hafnium zirconate in P21/m by GGA-PBE => shortest distance between two atoms 2.063 Å
wolframite nickel(II) tungstate by GGA-PBEsol (remark: not the ground state) => shortest distance between two atoms 1.814 Å
digallium tritelluride in Cc by GGA-PBE => shortest distance between two atoms 2.593 Å
palladium diphosphide in C2/c by GGA-PBEsol => shortest distance between two atoms 2.216 Å
IrPd2NiGe2 in P21/m by GGA-PBE => shortest distance between two atoms 2.361 Å
Hf4CN3 in C2/m by r²SCAN => shortest distance between two atoms 2.247 Å
TaNbAl6 in C2/m by GGA-PBEsol => shortest distance between two atoms 2.704 Å
In2GaAsP2 in Cc by r²SCAN => shortest distance between two atoms 2.369 Å
V2W3 in C2/m by GGA-PBEsol => shortest distance between two atoms 2.597 Å
CoMoGe2 in P21 by GGA-PBEsol => shortest distance between two atoms 2.361 Å
GeSi2N4 in P21/m by GGA-PBEsol => shortest distance between two atoms 1.736 Å
KSbS2 in C2/c by GGA-PBE => shortest distance between two atoms 2.459 Å
Ti3NbCN3 in Cm by GGA-PBEsol => shortest distance between two atoms 2.089 Å
Li2Au5 in C2/m by GGA-PBEsol => shortest distance between two atoms 2.723 Å
Ta2VC3 in C2/c by GGA-PBEsol => shortest distance between two atoms 2.090 Å
HfWN2O2 in Pc by GGA-PBEsol => shortest distance between two atoms 1.935 Å
Nb2CO2Se in P21 by GGA-PBEsol => shortest distance between two atoms 1.896 Å
AgCu2Al3 in C2 by GGA-PBEsol => shortest distance between two atoms 2.616 Å
GeSiN2O in P21 by GGA-PBEsol => shortest distance between two atoms 1.633 Å
SnGe4Se2Te3 in Cm by GGA-PBEsol => shortest distance between two atoms 2.623 Å
Ta2Nb2CN3 in C2/m by GGA-PBEsol => shortest distance between two atoms 2.181 Å
TeSe in C2 by GGA-PBEsol => shortest distance between two atoms 2.664 Å
ZnSnAsP in Cc by r²SCAN => shortest distance between two atoms 2.372 Å
wilkmanite (trinickel tetraselenide) in C2/m by GGA-PBE => shortest distance between two atoms 2.400 Å